Crystal; Case; Functional; Shortest Ni-Ni distance within the cluster [Å]; Shortest distance to a surface C atom [Å]; Net Bader charge on the cluster [e]; Net Hirshfeld spin moment on the cluster [μB]; Adhesion energy against the free cluster frozen in this shape (positive if bound) [eV]
a 6-atom Ni cluster on bare TaC(100); lowest flat-lying form; r²SCAN+rVV10; 2.49; 1.83; -0.57; 0.0; 15.15